DFT results

Ta5Mo2 (C2/m)
functional: EAM (force field)
atomic volume: 17.3 Å³ per atom

Y3MgZnGa (Cm, #8)
functional: GGA-PBEsol
atomic volume: 23.1 Å³ per atom

Mo8Rh4AlNi3 (I4/mmm, #139)
functional: GGA-PBEsol
atomic volume: 13.8 Å³ per atom

AgCu8 (R-3)
functional: PET-OMAD-S (machine-learned potential)
atomic volume: 12.0 Å³ per atom

LaScPd5PtSi (Cm, #8)
functional: GGA-PBEsol
atomic volume: 17.1 Å³ per atom

CaPbSn2Te3S (C2/m)
functional: GGA-PBEsol
atomic volume: 30.4 Å³ per atom

BaAlSiH (P3m1, #156)
functional: GGA-PBEsol
atomic volume: 20.3 Å³ per atom

AgCd2GaTe4 (Pm, #6)
functional: r2SCAN meta-GGA
atomic volume: 33.1 Å³ per atom

BaSrMg5Ag5 (Pmmm, #47)
functional: GGA-PBEsol
atomic volume: 23.3 Å³ per atom

KRb4AuO2Te (P4/mmm)
functional: GGA-PBEsol
atomic volume: 32.3 Å³ per atom

Ti4RhAg (P4/mmm, #123)
functional: SevenNet-0 (machine-learned potential)
atomic volume: 16.6 Å³ per atom

Cs2Ti2TeSe3 (P1, #1)
functional: SevenNet-0 (machine-learned potential)
atomic volume: 39.0 Å³ per atom

Y5TiN6 (C2/m, #12)
functional: PET-MAD-S 1.6 (machine-learned potential)
atomic volume: 13.8 Å³ per atom

Rb2KTaNb2O9 (P3m1, #156)
functional: N12
atomic volume: 13.1 Å³ per atom

Pb5STe4 (Immm)
functional: BLYP
atomic volume: 36.7 Å³ per atom

Sc2ZrNiCu2Al2Ga (Amm2, #38)
functional: HSE06 hybrid DFT
atomic volume: 16.3 Å³ per atom